Computed values

At the r²SCAN level, amorphous Ge26Ag10Se37Te27 (remark: a learned potential made the glass) shows a static dielectric constant of 19.7.

At the r²SCAN with HSE06's shift level, amorphous B50Si50 oxynitride with 28% N (remark: a learned potential made the glass) shows a calculated Tauc gap of 5.37 eV and a refractive index at 633 nm of 1.585.